1. bare Ru(0001), reaction Hf(MeCp)2Me(OMe) → Hf(MeCp)2(OMe)* + Me* (Hf(MeCp)2Me(OMe) = methoxo(methyl)bis(methylcyclopentadienyl)hafnium) at a full inhibitor layer of trimethoxy(propyl)silane (bound by Si(nPr)(OMe)3 → SiC6H15O3* + ½ H2; 1.9 per nm²), 1.57 nm² cell, gas at 10 Pa: transition-state theory on rev-vdW-DF2//r²SCAN+rVV10 (remark: not checked against measurements; an unconfirmed saddle; with estimated vibrations) decadic logarithm of the rate coefficient in s⁻¹ for reaction out of the adsorbed state at 250 °C -10.3
2. bare Cu(111), reaction Hf(NEtMe)4 → Hf(NEtMe)3* + NEtMe* (Hf(NEtMe)4 = tetrakis(ethylmethylamido)hafnium) at a full inhibitor layer of butylphosphonic acid (bound by BuPO3H2 → PC4H10O3* + ½ H2; 5.4 per nm²), less one molecule per cell,, 1.48 nm² cell, gas at 10 Pa: transition-state theory on optB88-vdW//r²SCAN+rVV10 (remark: not checked against measurements; a surface atom is drawn up, over an unknown barrier; from a constrained structure, not a true saddle; the inhibitors move aside, over an unknown barrier; the reference layer relaxed to a lower form; with estimated vibrations) decadic logarithm of the rate coefficient in s⁻¹ for reaction out of the adsorbed state at 250 °C -21.5
3. amorphous Al2O3 with 7.2 OH per nm², reaction Ru(tmm)(CO)3 → Ru(tmm)(CO)2* + CO (Ru(tmm)(CO)3 = tricarbonyl(trimethylenemethane)ruthenium) at a full inhibitor layer of aniline (bound by aniline + OH* → C6H6N* + H2O; 4.5 per nm²), less one molecule per cell,, 1.11 nm² cell, gas at 10 Pa: transition-state theory on HSE06-D3(BJ)//r²SCAN+rVV10 (remark: not checked against measurements; from a constrained structure, not a true saddle; one patch of a glass that a learned potential made; the slab has a lower form; with estimated vibrations) decadic logarithm of the rate coefficient in s⁻¹ for reaction out of the adsorbed state at 250 °C -23.9
4. clean W(110), reaction Mo(NtBu)2(NMe2)2 → Mo(NtBu)2(NMe2)* + NMe2* (Mo(NtBu)2(NMe2)2 = bis(tert-butylimido)bis(dimethylamido)molybdenum) at a full inhibitor layer of butylphosphonic acid (bound by BuPO3H2 → PC4H10O3* + ½ H2; 5.4 per nm²), lateral cell area 1.48 nm², under 10 Pa of gas: transition-state theory on rev-vdW-DF2//r²SCAN+rVV10 (remark: not checked against measurements; a surface atom is drawn up, over an unknown barrier; from a constrained structure, not a true saddle; its electronic state is in doubt; with estimated vibrations) decadic logarithm of the rate coefficient in s⁻¹ for reaction out of the adsorbed state at 250 °C -100.2
5. dehydrated surface of amorphous SiO2 bearing strained, exposed Si centers and 1.4 free OH groups per square nanometer, reaction Ge2H6 → GeH3* + GeH3* (opening one of the surface's Si-O bonds), lateral cell area 1.45 nm², under 10 Pa of gas: transition-state theory on HSE06-D3(BJ)//r²SCAN+rVV10 (remark: r2SCAN+rVV10 missed its lab check on sticking probabilities; one patch of a glass that a learned potential made; the slab has a lower form; with estimated vibrations) decadic logarithm of the rate coefficient in s⁻¹ for reaction out of the adsorbed state at 250 °C -2.3
6. clean Pt(111), reaction [C4H9S]* + Ru(tmm)(CO)3 → [C4H9S]Ru(tmm)(CO)2* + CO (Ru(tmm)(CO)3 = tricarbonyl(trimethylenemethane)ruthenium) at a full inhibitor layer of butanethiol (bound by BuSH → C4H9S* + ½ H2; 5.4 per nm²), lateral cell area 1.67 nm², under 10 Pa of gas: transition-state theory on optB88-vdW//r²SCAN+rVV10 (remark: not checked against measurements; from a constrained structure, not a true saddle; with estimated vibrations) decadic logarithm of the rate coefficient in s⁻¹ for reaction out of the adsorbed state at 250 °C -37.9
7. amorphous Si3N4 with 4.3 NH2 and 4.3 NH per nm², reaction [C2H3O2]* + MoCl5 → Cl* + [C2H3O2]MoCl4 at a full inhibitor layer of acetic acid (bound by AcOH + NH2* → C2H3O2* + NH3; 4.3 per nm²), less one molecule per cell,, 1.16 nm² cell, gas at 10 Pa: transition-state theory on rev-vdW-DF2//r²SCAN+rVV10 (remark: not checked against measurements; its edge-sharing tetrahedra may be unusually reactive; one patch of a glass that a learned potential made; the slab has a lower form; with estimated vibrations) decadic logarithm of the rate coefficient in s⁻¹ for reaction out of the adsorbed state at 400 °C -2.9
8. clean Mo(110), reaction [C4H9S]* + AlEt3 → Et* + [C4H9S]AlEt2 (AlEt3 = triethylaluminium) at a full inhibitor layer of butanethiol (bound by BuSH → C4H9S* + ½ H2; 5.9 per nm²), lateral cell area 1.54 nm², under 10 Pa of gas: transition-state theory on optB88-vdW//r²SCAN+rVV10 (remark: not checked against measurements; from a constrained structure, not a true saddle; with estimated vibrations) decadic logarithm of the rate coefficient in s⁻¹ for reaction out of the adsorbed state at 250 °C -27.6
9. OH-terminated amorphous HfO2 (6.7 OH nm⁻²), reaction O-[C3H9Si]* + HfCp2Me2 → O-Hf(C5H5)2Me* + [C3H9Si]Me (HfCp2Me2 = bis(cyclopentadienyl)dimethylhafnium) at a full inhibitor layer of (dimethylamino)trimethylsilane (bound by SiMe3(NMe2) + H* → SiC3H9* + C2H7N; 2.5 per nm²), lateral cell area 1.19 nm², under 10 Pa of gas: transition-state theory on ωB97M-V//r²SCAN+rVV10 (remark: not checked against measurements; from a constrained structure, not a true saddle; one patch of a glass that a learned potential made; with estimated vibrations) decadic logarithm of the rate coefficient in s⁻¹ for reaction out of the adsorbed state at 250 °C -24.8
10. hydroxylated m-ZrO2(-111) with 4.5 bridging OH/nm², reaction O-H* + Ru(tmm)(CO)3 → O-Ru(CO)3(tmm·H)* (Ru(tmm)(CO)3 = tricarbonyl(trimethylenemethane)ruthenium) at a full inhibitor layer of butanethiol (bound by BuSH + OH* → C4H9S* + H2O; 3.0 per nm²), lateral cell area 1.33 nm², under 10 Pa of gas: transition-state theory on HSE06-D3(BJ)//r²SCAN+rVV10 (remark: not checked against measurements; with estimated vibrations) decadic logarithm of the rate coefficient in s⁻¹ for reaction out of the adsorbed state at 250 °C -0.2
11. OH-terminated amorphous InGaZnO4 (6.9 OH nm⁻²), reaction O-[C3H9Si]* + Ru(EtCp)2 → O-Ru(EtCp)* + [C3H9Si]EtCp (Ru(EtCp)2 = bis(ethylcyclopentadienyl)ruthenium) at a full inhibitor layer of (dimethylamino)trimethylsilane (bound by SiMe3(NMe2) + H* → SiC3H9* + C2H7N; 3.4 per nm²), lateral cell area 1.16 nm², under 10 Pa of gas: transition-state theory on optB88-vdW//r²SCAN+rVV10 (remark: not checked against measurements; crowded by its periodic images; from a constrained structure, not a true saddle; one patch of a glass that a learned potential made; the slab has a lower form; with estimated vibrations) decadic logarithm of the rate coefficient in s⁻¹ for reaction out of the adsorbed state at 250 °C -46.1
12. bare Co(0001), reaction Hf(NMe2)4 → Hf(NMe2)3* + NMe2* (Hf(NMe2)4 = tetrakis(dimethylamido)hafnium) at a full inhibitor layer of acetylacetone (enol) (bound by Hacac → C5H7O2* + ½ H2; 2.7 per nm²), less one molecule per cell,, 1.47 nm² cell, gas at 10 Pa: transition-state theory on optB88-vdW//r²SCAN+rVV10 (remark: not checked against measurements; an unconfirmed saddle; the inhibitors move aside, over an unknown barrier; with estimated vibrations) decadic logarithm of the rate coefficient in s⁻¹ for reaction out of the adsorbed state at 250 °C 11.8
13. OH-terminated amorphous Ta2O5 (4.7 OH nm⁻²), reaction [C4H9S]* + Ru(tmm)(CO)3 → [C4H9S]Ru(tmm)(CO)2* + CO (Ru(tmm)(CO)3 = tricarbonyl(trimethylenemethane)ruthenium) at a full inhibitor layer of butanethiol (bound by BuSH + OH* → C4H9S* + H2O; 3.1 per nm²), lateral cell area 1.27 nm², under 10 Pa of gas: transition-state theory on optB88-vdW//r²SCAN+rVV10 (remark: not checked against measurements; an unconfirmed saddle; one patch of a glass that a learned potential made; the slab has a lower form; with estimated vibrations) decadic logarithm of the rate coefficient in s⁻¹ for reaction out of the adsorbed state at 250 °C -5.1
14. Si(100)-(2×1), with one H on each dimer atom, reaction Si-H* + Ge2H6 → Si-GeH2(GeH3)* + H2, 1.18 nm² cell, gas at 10 Pa: transition-state theory on HSE06-D3(BJ)//r²SCAN+rVV10 (remark: r2SCAN+rVV10 missed its lab check on sticking probabilities; with estimated vibrations) decadic logarithm of the rate coefficient in s⁻¹ for reaction out of the adsorbed state at 250 °C -9.5